Simulation summary

We ran r2SCAN+D3(BJ) on Ti$_{3}$VTe$_{8}$ (R$\bar{3}$m) and found that its V/N is 28 A^3/atom.
When Co substituting for Ni in HfNbNiSi2 (C2/m) (1 in 6) is calculated with HISS, the density of states within about 0.4 eV of the Fermi energy is 0.339 states/eV per atom.